Simulation summary

1. monoclinic hafnium(IV) oxide, Si–Cu defect pair (Si<sub>Hf</sub>–Cu<sub>i</sub>), charge 0, spin 1/2, about C1 symmetry, nucleus: Hf with 7 O at 2.04 to 2.24 Å, 5.13 Å from the atom with the most spin: PBEsol on HSE06 geometries (remark: hardly checked against measurements for such a metal; the isotropic part lacks core polarization) ¹⁷⁷Hf isotropic hyperfine parameter a<sub>iso</sub> 6.96 MHz, dipolar ¹⁷⁷Hf hyperfine coupling constant T (A∥ = a<sub>iso</sub> + 2T) 0.63 MHz
2. HfZrO4 (space group Pc), Ga on Hf's site next to interstitial H, polar orthorhombic phase, Hf and Zr in alternate (001) planes, charge +1, spin 1/2, about C1 symmetry, nucleus: Hf with 7 O at 2.09 to 2.29 Å, 3.49 Å from the atom with the most spin: DFT-HSE06 (remark: a lower, rearranged state exists; the isotropic part lacks core polarization) ¹⁷⁷Hf isotropic hyperfine parameter a<sub>iso</sub> -11.8 MHz, dipolar ¹⁷⁷Hf hyperfine coupling constant T (A∥ = a<sub>iso</sub> + 2T) -0.34 MHz
3. hafnium(IV) silicate (space group I4<sub>1</sub>/amd, tetragonal), Ni substituting for Hf (Ni<sub>Hf</sub>), charge 0, spin 1, about C1 symmetry, nucleus: Hf with 8 O at 2.08 to 2.29 Å, 3.28 Å from the atom with the most spin: DD-PBE0 on HSE06 geometries (remark: hardly checked against measurements for such a metal; the isotropic part lacks core polarization) ¹⁷⁷Hf isotropic hyperfine parameter a<sub>iso</sub> -1.47 MHz, dipolar ¹⁷⁷Hf hyperfine coupling constant T (A∥ = a<sub>iso</sub> + 2T) 0.08 MHz